Simulation summary

We ran r2SCAN on the 119Sn Mössbauer spectrum of CeCu2Sn2 (P4/nmm) and found that its average isomer shift relative to CaSnO₃ or SnO₂ is 1.80 mm/s.

When the 119Sn Mössbauer spectrum of Co₃Sn₂ (R3̄m) is calculated with r2SCAN, the average isomer shift relative to CaSnO₃ or SnO₂ is 1.75 mm/s.